Calculated properties

VAl4O7 in Cmcm, neutral O interstitial, 24-atom cell, from the pure elements; r²SCAN+D3(BJ)-ATM (remark: doubtful: it includes the strain energy of another functional's geometry); formation enthalpy -2.56 eV
Ti4WGe3 (titanium tungsten germanide) in I4/mcm, no. 140; optB88-vdW; calculated bandgap 0.00 eV
Pd4Au3Sn2 intermetallic in C2/m, no. 12, (010) face, 6.2 Å thick film; DFT-PBEsol; E_surf 1.25 J/m2
ScNi5Al4 intermetallic in P4/mmm, no. 123; PET-OMat-S (machine-learned potential); lowest ω_opt(Γ) (< 0 if imaginary) 81.33 cm^-1
TaAlSi (tantalum aluminum silicide) in P3_212, no. 153, (0001) face, 11.2 Å thick film; MS-B86bl; E_surf 2.09 J/m2
Cs2PbCl2Br2 in I4/mmm, (100) surface, 14.0 Å film; DFT-HSE06; calculated bandgap 3.58 eV
FeN2 in Pnnm, (010) surface, 9.1 Å film; DFT-r2SCAN; ⟨dNN⟩ 1.464 Å; slab thickness between the outermost nuclei 7.560 Å; minimum interatomic distance 1.236 Å
Ca2SnO4 (dicalcium stannate) in Pbam, no. 55, Te incorporated on the Ca sublattice, 1-in-8 replacement; DFT-PBEsol; calculated largest energy gap near the Fermi level 1.375 eV; calculated E_LUMO − E_HOMO 1.375 eV; vs experimental value: undoped Ca2SnO4 (Pbam): band gap = 5.05 eV
Zr2Pd3NiAl2 intermetallic in P3m1, no. 156, (11-20) face, 10.5 Å thick film; HISS; D(E) averaged from about 0.2 eV below to about 0.2 eV above EF 0.426 states/eV per atom
YInV2O8 (yttrium indium vanadium oxide) in I-4m2, no. 119, Ti incorporated on the vanadium sublattice (site 2 of 2), 1-in-8 replacement; DFT-PBEsol; net spin magnetic moment per cell 0.975 Bohr magnetons; largest single-site spin moment (m_max) 0.131 Bohr magnetons
Ta4Nb2VC7 in R3m, Si substituting for C (site 6 of 7), 14.3% Si; HISS; D(E) averaged from about 0.4 eV below to about 0.4 eV above EF 0.342 states/eV per atom
Rb2OsO2F4 in C2/m, no. 12; DFT-r2SCAN; enthalpy of formation -2.22 eV atom⁻¹
HgZn2S2Se in P3m1, (11-20) surface, 6.0 Å film; DFT-r2SCAN; ionisation energy 6.01 eV
W3IrPtAl3 intermetallic in P3, no. 143; PET-OMAD-S (machine-learned potential); Hill shear modulus 85.08 GPa; polycrystalline Young's modulus (Hill) 226.6 GPa; elastic stiffness constant C11 342.3 GPa; elastic stiffness constant C12 160.5 GPa; elastic stiffness constant C13 185.7 GPa; elastic stiffness constant C33 279.1 GPa
Ta5NbSi4 in P4/m; PET-OMAD-S (machine-learned potential); shear sound speed (polycrystalline) 3.040 km/s; Debye temperature from elastic constants 404.1 K
Sr3SeF3 in R-3, no. 148, neutral F monovacancy, 28-atom simulation cell, with respect to the elemental phases; DFT-HSE06; formation enthalpy 6.35 eV